[PET-OMAD-S (machine-learned potential)] Li2CuSn (F-43m): aggregate compressional wave velocity V_P = 4.191 km s⁻¹, v_t (polycrystal) = 2.346 km s⁻¹, θ_D from elastic constants = 315.5 K
[SevenNet-l3i5 (machine-learned potential)] IrAl3 (P63/mmc), -4.5% biaxial strain in the (0001) plane, other dimensions held: strain energy E_s = 94.41 meV/atom, average of the two in-plane principal stresses (tension taken as positive) = -23.90 GPa
[DFT (r2SCAN)] K2SrC2O6 (R-3m): calculated electronic band gap = 4.51 eV
[DFT (r2SCAN)] BeWO4 (F-43m) (remark: doubtful): direction-averaged hole mass m_h (harmonic mean) = 2.326 m_0
[DFT-PBEsol] indium phosphide: bulk modulus = 67 GPa [measured: bulk modulus 71.1 GPa (zincblende, single crystal, 300 K, from measured elastic constants, ultrasonic wave velocities)]
[PET-OMat-S (machine-learned potential)] PtCuAl (P3m1): average volume per atom = 14.3 A^3/atom
[DFT-PBEsol] wurtzite boron phosphide, +2% (0001) biaxial strain: strain energy E_s = 12.94 meV/atom, average of the two in-plane principal stresses (tension taken as positive) = 8.683 GPa
[DFT-PBEsol] PdAg2Sn (Fm-3m): lowest optical phonon frequency at Γ (imaginary shown as negative) = 104.8 cm-1